First-principles data

* TaAlPb2O6 [Fm-3m]: PBE bulk modulus B 172 GPa
* TiO2 [P3_121], +0.5% strain applied along the [0001] axis: GFN1-xTB (tight binding) hole effective mass (harmonic mean over directions) 2.625 mₑ, energy difference ΔE with respect to the unstrained lattice 0.060 meV per atom, stress along the uniaxial loading direction (positive for tension) 0.213 GPa [lab value: unstrained TiO2 (anatase, I41/amd): hole mass 0.8 m_e]